1. low-density amorphous InGaZnO4 (4.75 g/cm³), Ga atom (neighbours O at 1.81, 1.82 and 1.91 Å; nearest metal In at 3.10 Å; 1.69 Å from the defect) with the most spin in its sphere at an O vacancy (charge +1; the missing O was bonded to 2 In and 1 Ga; nearest metals Ga at 1.7 Å, In at 2.0 Å, In at 2.3 Å, Ga at 3.3 Å and Zn at 3.8 Å): r2SCAN (remark: a learned potential made the glass; this form is never the stable one in HSE06) s-channel spin population in the atom's projector augmented-wave sphere 0.048 electrons, p-electron spin moment of the atom within its PAW sphere 0.058 electrons, on-site d spin population (PAW sphere) 0.011 electrons